DFT results

crystal & symmetry & functional & E_f [eV/atom] \\
\hline
KMn4O5F & P-4m2 & PBE+U & -1.86 \\
Hg1 Y1 & Fm3̄m, #225 & PET-OMat-S (machine-learned potential) & -0.27 \\